| Compound | Symmetry | Method | Compression modulus [GPa] |
|---|---|---|---|
| delafossite AuAlO2 | R-3m | MACE-MPA-0 (machine-learned potential) | 165 |
| TaP4 | P4/mmm | MACE-MPA-0 (machine-learned potential) | 123 |